Calculated properties

crystal & space group & system & theory & remark & result \\
\hline
Ni3Si & Pm-3m & I migration by the interstitial mechanism, at rest I takes a site of Si and pushes that atom out & DFT (r2SCAN) & not checked against measurements; the lowest interstitial has a host atom off its site, which may take a high barrier to reach; the whole cell distorts with the interstitial, so it may depend much on the cell's size; the small cell strains the interstitial, raising its energy; the small cell strains the saddle, raising its energy; a lower path may have been missed; reaching this path from the most stable site may cost more & 3D migration energy barrier Em without zero-point correction 2.08 eV; ZPE-corrected migration barrier for 3D diffusion 2.08 eV \\
Ru2Al3 & No. 139 & free-standing [100] NW (diameter 0.47 nm), 4 atoms/cell, cell formula Al2Ru2 & RPBE on rescaled r2SCAN geometries & functionals differ widely on its moments & electronic density of states at the Fermi energy, N(EF) 1.26 states/(eV atom) \\
NbB2 & P6/mmm & Mg migration by the vacancy mechanism, on Nb's site, paired with a vacancy of Nb & PBEsol on r2SCAN geometries & the same calculation in r2SCAN missed its lab check & extrinsic diffusion activation energy (fixed vacancy concentration) 6.49 eV \\
amorphous In-Ga-Zn oxide (In:Ga:Zn = 4:1:1) & - & In atom (bonded to 6 O at 2.08 to 2.54 Å), defect-free, quenched sample 7 & DFT (r2SCAN) & such values missed their lab check, which had only other elements; a learned potential made the glass & nuclear quadrupole interaction constant C_Q(¹¹⁵In) 204 MHz; asymmetry parameter of the nuclear quadrupole interaction 0.76 \\
gaseous SF4 & - & name: sulfur tetrafluoride & binary-encounter-Bethe (BEB) theory on G0W0 levels//ωB97X-D3(BJ) & not checked against measurements & total ionisation cross section σ_ion for 15 eV electrons 0.0964 Å²; total ionisation cross section σ_ion for 20 eV electrons 0.895 Å²; total ionisation cross section σ_ion for 30 eV electrons 3.10 Å²; total ionisation cross section σ_ion for 50 eV electrons 5.66 Å²; total ionisation cross section σ_ion for 70 eV electrons 6.80 Å²; total ionisation cross section σ_ion for 100 eV electrons 7.35 Å² \\
alpha-cristobalite SiO2 (101) surface carrying 4.9 × 10¹⁴ single silanols/cm² & - & band of the O-H stretch of weakly hydrogen-bonded OH bonded to Si (the higher in wavenumber of 2 such; one mode per cell) at the reacting site before the step O-HfI3* + H2S → O-HfI2(SH)* + HI (earlier: HfI4 binds at O-H and loses I as HI), simulation cell of 1.6 nm² & rev-vdW-DF2 & - & ⟨d⟩ of the stretching bonds 0.974 angstrom \\
GeSe in non-crystalline form & - & reaction Ge-Ge + NH3 → Ge-NH2 + H-Ge of one molecule with one Ge-Ge bond, at one 2.5 Å bond picked for a low transition state, with the attacked Ge bonded to 4 Ge, and the leaving Ge to 3 Se and 1 Ge at angles of 92°, 93° and 148° to the bond & r2SCAN+rVV10 & this method missed its lab check on reaction energies; a learned potential made the glass; other bonds change too & reaction free energy (25 °C, 1 bar of each gas) 0.94 eV; reaction free energy (400 °C, 1 bar of each gas) 1.58 eV; reaction free energy (900 °C, 1 bar of each gas) 2.40 eV \\
GaP & No. 186 & (10-10) face, wurtzite (B4), 20.0 Å slab model, geometry optimized in the 1×1 surface cell, cleavage between layers separated by 2.22 Å, Ga and P in each of the two surface layers, P lying 1.30 Å deeper than the outermost atom & DFT (r2SCAN) & - & outward displacement from the ideal bulk position 0.02 angstrom; magnitude of the lateral shift from the unrelaxed bulk position 0.03 angstrom; Bader charge -0.91 e; shortest phosphorus-gallium distance 2.329 angstrom \\
aqueous SiF3-NHBH2 + HF reaction (Si–N cleavage, SiBN cluster model) & - & microsolvated by 3 extra waters, 1 mol/L etchant, associative route & ωB97M-V/C-PCM//B3LYP-D4 & this method missed its lab check; in ωB97M-V/SMD it lies below a neighboring minimum, so is no barrier from that side & free energy at 25 °C of the third activated complex (cleavage of the Si-N bond) with the separated reactants taken as zero 17.2 kJ/mol \\
monoclinic ZrO2 & P21/c & C on O's site next to La on Zr's site, charge 0, spin 1/2, on the O site with 4 Zr at a mean 2.21 Å, about C1 symmetry, nucleus: La with 6 O at 2.25 to 2.46 Å and 1 C at 2.57 Å, part of the defect, 2.57 Å from the atom with the most spin & hybrid DFT (HSE06) & - & integrated spin magnetization in the atom's Voronoi volume 0.028 electrons; s contribution to the site's PAW-sphere spin magnetisation 0.001 electrons; p contribution to the site's PAW-sphere spin magnetisation 0.006 electrons; d-projected spin magnetization within the atom's PAW sphere 0.011 electrons; f-orbital spin population in the atom's PAW sphere 0.004 electrons \\
clean Si0.5Ge0.5(100)-p(2×2) with buckled dimers & - & surface Ge atom (bonded to 3 Si, and to Si of the adsorbate; 0.5 Å below the adsorbate-free surface's top heavy atom) beside reacted SiF4 (split into F3Si (on Ge) and F (on Si)), adsorbed at an areal density of 0.82/nm² & r2SCAN+rVV10 & one random arrangement of the alloy; other products may be lower & minimum Ge–Si bond length 2.41 angstrom; d_max(Ge–Si) 2.45 angstrom; surface–adsorbate Ge–Si bond length 2.34 angstrom \\
bare (10-10) facet of hexagonal wurtzite ZnO & - & surface Zn atom (bonded to 3 O, and to N of the adsorbate; 0.1 Å above the adsorbate-free surface's top heavy atom; one of 2 alike) beside the adsorbed product of the step N2H4 → NHNH2* + H* (N2H4 dissociates at a bond to H), adsorbed at an areal density of 0.75/nm² & HSE06 ΔSCF on r2SCAN+rVV10 geometries & the product may have lower forms & Zn 2p3/2 binding energy shift relative to the substrate peak 0.01 eV \\
gas-phase abstraction Sc(Me-amd)Cp2 + OH → Sc(CH3NC(CH3)NCH2)Cp2 + H2O & - & Me-amd: N,N'-dimethylacetamidinate & ωB97X-D3(BJ) & - & first product's Hirshfeld charge on scandium 0.42 e; length of the new oxygen–hydrogen bond in the second reaction product 0.96 angstrom; Mayer bond order of the new O-H bond in the second product 1.00; Hirshfeld charge on O in the second product -0.33 e \\
interstitial H near the interface of Si3N4 on GaN(1-100) & - & 0.0 Å into the GaN from interface 2, bonded to 1 N at charge +1, bonded to 1 Si at charge -1 & DFT (r2SCAN) & one site in one model; a metastable level in HSE06; the defect moves or rebonds away from this site; the H stays a proton, with its electrons on the stack's own atoms; its depth differs with its charge; the same calculation in HSE06 missed its lab check & defect transition level (0/-1) above EV of GaN 2.21 eV \\
amorphous ternary oxide containing indium and zinc in a mole ratio of 2 to 1 & - & O atom (of a hydroxyl; neighbours Zn at 1.96 Å (which has 4 O), In at 2.30 Å (6 O), In at 2.30 Å (5 O); H at 0.975 Å; 0.98 Å from the defect) at interstitial H (charge +1; as a hydroxyl; nearest metals In at 2.6 Å, Zn at 2.6 Å, In at 2.7 Å, In at 2.7 Å and In at 3.0 Å), spectrum broadened by 1 eV, photon energies calibrated using the experimental ZnO peak & r2SCAN with half a core hole & such values missed their lab check; a learned potential made the glass; includes a lasting rearrangement of the glass & O K-edge absorption threshold (taken at a cross-section of 0.25 Mb) 533.21 eV; spectral centroid Ec of the oxygen K-edge absorption in the range 528 to 548 eV 540.28 eV; 1st peak energy in O K-XANES (of 4 peaks) 538.1 eV; hν at the 2nd of 4 O K-edge absorption maxima 541.9 eV; energy of the 3rd of 4 peaks in the O K-edge XAS spectrum 544.1 eV; O K-edge XANES peak energy (peak 4 of 4) 547.2 eV \\
aqueous-phase Zn–O bond scission by H2SO4 in the Zn(OH)(H2O)2–OZn(OH)(H2O)2 cluster model of In-, Ga-, Zn- or Sn-based oxides (IGZO, ITO, etc.) & - & extra explicit H2O: 3, etchant: 1 mol/L, preassociated, pathway: metal binds incoming ligand first & LC-ωPBE-D3(BJ)/SMD//B3LYP-D4 & this method missed its lab check; the metal has fewer neighbors than in many solids, so may react far more easily than its film; the metal may hold too few waters; ωB97M-V's barriers on metals are below measured ones; forms with a further bridge, which can be much lower, were left out & activation free energy at 25 °C (largest rise from the reactants or any earlier minimum) 29.4 kJ/mol; common logarithm of the transition-state theory (TST) rate per bond per second with 1 molar pre-associated etchant at 25 °C 7.6 \\